DFT results

At the r²SCAN molecular dynamics level, the recoil ejection of Cl from the surface of α-cristobalite SiO2(101) with 4.9 single silanols per nm², then modified (added HCl: 1.2 per nm²) (kick along the outward normal to the Cl atom, which has no covalent bonds to the surface and is outermost, 1.63 nm² cell at 0 K) (remark: not checked against measurements; it's an ion on the surface but leaves neutral, so this includes moving an electron) shows a threshold recoil energy of 6.11 eV and a ratio of the threshold recoil energy to the frozen-atom removal energy of 1.08.

According to ωB97M-V/SMD//B3LYP-D4, the aqueous cleavage of the Si-O bond of Si(OH)2-O in the ring Si(OH)2O(SiH2O)4 (a cluster model of SiO2) by F⁻ (3 further explicit waters, etchant at 1 mol/L, associative path) (remark: this method missed its lab check) has a Gibbs energy barrier at 25 °C (largest rise from the reactants or any minimum reached first) of 54.1 kJ/mol, a log10 of the Eyring rate per bond in s⁻¹ (25 °C, 1 mol/L of etchant) of 3.3 and a log10 of the second-order Eyring rate constant per bond in L mol⁻¹ s⁻¹ (25 °C, dilute limit) of 3.3.

At the LAK on r²SCAN geometries level, a Ga atom (bonded to 4 O at 1.80 to 1.89 Å) (the lower in coupling of 2 such) in amorphous InGaZnO4 with a low mass density of 4.75 g cm⁻³ (defect-free, quenched sample 8) (remark: such values missed their lab check; a learned potential made the glass) shows a quadrupole coupling C_Q of ⁷¹Ga of 19.7 MHz.

According to DD-r²SCAN, interstitial O in monoclinic HfO2 in P21/c (net spin 1 μB at charge -1 and 0 μB at charge -2) (remark: one charge is never the lowest (negative U); such values missed their lab check) has a vertical emission energy if radiative (electron capture at charge -1) of 2.03 eV and a vertical photoionization energy (electron release from charge -2) of 5.63 eV.

At the PBEsol ΔSCF on r²SCAN geometries level, As_i in silicon-I (charge +1, atom: As with 5 Si at 2.23 to 2.86 Å, part of the defect) (remark: such values missed their lab check; one k-point can split like atoms by about 0.3 eV) shows a core-level As 3d binding-energy shift (relative to As on Si's site at charge +1) of -1.02 eV.

At the RPBE//r²SCAN+rVV10 level, an inhibitor layer of 1,3-diisopropylimidazol-2-ylidene (bound by IiPr → C9H15N2* + ½ H2) on clean Ru(0001) (1.57 nm² cell) (remark: r2SCAN+rVV10 missed its lab check on layers' densities and losses) shows a reaction energy per added molecule (from 0 to 0.6 per nm²) of 0.24 eV, a reaction energy per added molecule (from 0.6 to 1.3 per nm²) of 0.86 eV and a reaction energy per added molecule (from 1.3 to 1.9 per nm²) of 2.24 eV.

According to B2GP-PLYP-D3(BJ)//ωB97X-D3(BJ), gaseous ScI2⁻ (singlet, anion of: scandium diiodide) has an electronic energy of the triplet relative to the singlet of 0.19 eV.

According to HSE06 on r²SCAN geometries, a Zn atom (bonded to 4 O; 2.73 Å from the defect) at interstitial H (charge -1; as a hydroxyl; nearest metals Ga at 2.4 Å, Zn at 2.5 Å, Zn at 2.5 Å, Zn at 2.7 Å and Ga at 2.7 Å) in amorphous indium gallium zinc oxide with an atomic ratio of In:Ga:Zn = 1:3:2 (remark: such values missed their lab check; a learned potential made the glass; metals trap two of the electrons, and in HSE06 such forms are almost never as stable as charge +1; includes a lasting rearrangement of the glass) has a quadrupole coupling C_Q of ⁶⁷Zn of -34.9 MHz.

At the CCSD(T)-corrected RPA+rSE//r²SCAN+rVV10 level, SiH4 adsorbed on β-Si3N4(0001) with 6.0 F and 6.0 NH per nm² (coverage 0.67 per nm², intact) (remark: not checked against measurements) shows an adsorption energy (negative if bound) of -0.22 eV.

At the r²SCAN with semicore states level, an O atom (bonded to 2 In and 1 Zn at 1.85 to 2.14 Å) in amorphous In-Ga-Zn oxide (In:Ga:Zn = 2:3:1) (defect-free, quenched sample 1) (remark: such values missed their lab check; a learned potential made the glass) shows a quadrupole coupling C_Q of ¹⁷O of 3.13 MHz.

According to HSE06 hybrid DFT, substitutional N at the O site in a-InGaZnO with In:Ga:Zn = 4:1:1 (at an O site originally bonded to Ga at 1.98 Å, In at 2.11 Å, In at 2.23 Å, In at 2.43 Å, Fermi level at the conduction band minimum, against ½N2 and ½O2) (remark: a learned potential made the glass; not checked against measurements, and a related check on crystals missed; one site in one model) has a formation energy (charge +1) of 5.66 eV and a formation energy (charge -1) of 4.41 eV.

According to HSE06 hybrid DFT, Ru on C's site in 4H-SiC in P63mc (on the 2a site with 4 Si neighbours at a mean 1.89 Å) (remark: a charge may not be stable) has a lowest stable charge of -2 e.

At the r2SCAN meta-GGA level, polar orthorhombic (Pca21) Hf0.5Zr0.5O2 with Ga on 6.25% of the cation sites and compensating vacancies on 1.56% of the O sites ((001) film at -2% biaxial strain, one quasi-random Hf15Zr15Ga2O63 cell, lowest unconstrained path found for polarization reversal in 32 formula units) (remark: not checked against measurements; the path passes a structure below both polar states) shows a switching barrier of 33.2 meV per formula unit.

At the RPBE//r²SCAN+rVV10 level, the reaction AlBr* + F* + HBr(g) → AlBr2* + HF(g) at a top Al atom (originally bonded to 2 O and 2 F) on F-covered amorphous Al2O3 (7.2 F atoms/nm²) (1.11 nm² cell) (remark: not checked against measurements; a state may be metastable; one patch of a glass that a learned potential made; the surface is metastable, as it has a lower form) shows a reaction energy of the ligand's uptake of 0.28 eV.

At the r2SCAN meta-GGA level, a Ga atom (bonded to 5 O; 3.42 Å from the defect) at an O vacancy holding two H (charge 0; as two H on metals; the missing O was bonded to 1 In and 2 Ga; nearest metals Ga at 1.8 Å, In at 2.2 Å, Ga at 2.5 Å, Ga at 2.9 Å and Ga at 3.5 Å) in amorphous In-Ga oxide (In:Ga = 3:1) (remark: such values missed their lab check; a learned potential made the glass) shows a quadrupole coupling C_Q of ⁷¹Ga of -12.2 MHz and a field-gradient asymmetry η of 0.40.

According to transition-state theory with Eckart tunneling on PBE0-D3(BJ)//ωB97X-D3(BJ), the gas-phase reaction Si(CH3)3(N(CH3)2) + Si(OH)(OSiH3)3 → Si(CH3)3(OSi(OSiH3)3) + HN(CH3)2 (second reactant: a molecular model of a lone silanol; surface modeled: silica) (remark: not checked against measurements) has a log10 of the rate constant in cm³ molecule⁻¹ s⁻¹ (100 °C, high-pressure limit) of -21.5, a log10 of the rate constant in cm³ molecule⁻¹ s⁻¹ (200 °C, high-pressure limit) of -20.9, a log10 of the rate constant in cm³ molecule⁻¹ s⁻¹ (300 °C, high-pressure limit) of -20.4 and a log10 of the rate constant in cm³ molecule⁻¹ s⁻¹ (400 °C, high-pressure limit) of -20.0.